## zinc monoselenide (ZnSe), C_Se, defects of charge -2 at 1×10²⁰ cm⁻³, 300 K, single-mode relaxation time approximation, no scattering by free electrons or holes
HSE06 (partly with r2SCAN force constants) + T-matrix and Boltzmann transport results
remark: the same calculation in r2SCAN missed its lab check on dopants that give free carriers; the defect's scattering is probably a little low
frequency below which phonons contribute 50% of κL: 1.2 THz
phonon mean free path ℓ at which the normalised accumulated κ is 50%: 150 nm

## β-gallia (C2/m), Au_Ga, octahedral Ga site, neutral charge state, defect concentration 1 × 10²⁰ cm⁻³, T = 300 K, RTA
r2SCAN + T-matrix and Boltzmann transport results
remark: this method missed its lab check
frequency below which phonons contribute 50% of κL: 2.0 THz
phonon mean free path ℓ at which the normalised accumulated κ is 50%: 73 nm